[MS-B86bl] RhPtSi (F-43m): density of states within about 0.4 eV of the Fermi level = 0.321 states/eV per atom
[r2SCAN] Sc5Ag4Al (P4/mmm), (110) surface, 7.2 Å film: mean distance to the nearest neighbour = 2.873 Å, distance between the film's outermost nuclei = 5.017 Å, shortest distance between two atoms = 2.778 Å
[LDA] Sr5Sn2, film, in (001) orientation,, ~8 Å thick, outermost Sn replaced by Pb: work function = 2.32 eV
[HSE03] SnGe2Si2(100) (C2/m), H-terminated 10.1 Å slab: ionization energy = 4.80 eV
[HSE12s] Na2Li2SrP2(11-20) (R-3m), 6.6 Å thick layer: electron affinity = 2.58 eV
[HSE06] HfTi2Al2(100) (P4/mbm), 14.7 Å thick layer: density of states within about 0.2 eV of the Fermi level = 0.671 states/eV per atom
[PBEsol] YbOs2 (P63/mmc), neutral Os vacancy (12-fold site), 36-atom cell, Yb-rich: formation energy = 1.79 eV
[optB88-vdW] GaAl2PAs2 (Immm), (001) surface, 22.7 Å film: work function = 4.73 eV
[r2SCAN] NaAg3Te4O14 (C2/m): mean distance from Ag to its 2 nearest neighbours = 2.420 Å, mean distance from Na to its 2 nearest neighbours = 2.298 Å
[HSE06] RbCaCl3 (R3c), (11-20) surface, 11.3 Å film: calculated smallest direct gap = 6.097 eV
[r2SCAN] MoCo8 (I4/mmm) (remark: doubtful): volume = 11.3 Å³/atom
[PBEsol] RuCuZn2, film, in (110) orientation,, ~8 Å thick, outermost Cu replaced by Pd: mean distance to the nearest neighbour = 2.530 Å, height between the outermost atoms = 6.653 Å, distance from a replaced site to the nearest atom of the rest of the film = 2.595 Å
[PBEsol] Ta2Nb5Pd (I4/mmm): density of states within about 0.4 eV of the Fermi level = 0.991 states/eV per atom
[r2SCAN+rVV10] CuHg2GaTe4 (I-42m), silver-on-copper substitution (AgCu), 1 of 4 replaced: substitution energy = 0.05 eV
[PBEsol] V4NiGaC2 (P-6m2), silicon-on-gallium substitution (Si_Ga), 1 of 4 replaced: density of states within about 0.4 eV of the Fermi level = 0.626 states/eV per atom
[HSE06] Zr2Ti3RuN6 (C2/m), carbon-on-nitrogen substitution (CN) (site 1 of 2), 16.7% C doping: density of states within about 0.4 eV of the Fermi level = 0.312 states/eV per atom
[r2SCAN] NaZnP (P63/mmc), neutral krypton interstitial (Kr_i), 24 atoms per supercell: largest shift of a host atom = 0.892 Å
[r2SCAN] La2Pd4NiSb3 (P-4m2), neutral palladium vacancy (VPd) (site 2 of 3), 30 atoms per supercell: mean outward shift of the defect site's first shell of neighbours = -0.106 Å, largest shift of a host atom = 0.108 Å
[r2SCAN] alpha-Nb2C(010) (Pnma), 7.7 Å thick layer: mean distance to the nearest neighbour = 2.122 Å, distance between the film's outermost nuclei = 6.154 Å, shortest distance between two atoms = 2.045 Å
[r2SCAN] YPd3Au4(100) (Immm), 5.9 Å thick layer: surface energy = 1.40 J/m2
[SevenNet-0 (machine-learned potential)] Sc2GeSe (P4/mmm): shear modulus (Hill average) = 20.87 GPa, Young's modulus (Hill average) = 57.56 GPa, elastic constant C11 = 110.3 GPa, elastic constant C12 = 104.5 GPa, elastic constant C13 = 24.38 GPa, elastic constant C33 = 184.8 GPa
[PET-MAD-S 1.6 (machine-learned potential)] Ra2TeH2 (I4/mmm): elastic constant C44 = 9.27 GPa, Poisson's ratio (Hill average) = 0.326, longitudinal speed of sound in a polycrystal = 2.676 km/s, transverse speed of sound in a polycrystal = 1.361 km/s, elastic Debye temperature = 144.9 K
[HSE06] Na2Ba2UO2S4 (P-1), cadmium-on-sodium substitution (CdNa), 16.7% Cd doping: calculated gap between filled and empty levels = 1.966 eV, net spin moment of the cell = 1 μB, largest spin moment on one atom = 1.080 μB
[HSEsol] MgZnSn6O8, nanosheet (remark: doubtful): electron affinity = 2.23 eV